Simulation summary

formula	symmetry	method	field gradient Vzz (As) [×10²¹ V/m²]	field gradient's asymmetry (As)	quadrupole coupling size (As) [MHz]	highest NQR line (As) [MHz]
CaFeO(AsO4)	P212121	r2SCAN+U	5.23	0.95	39.3	22.4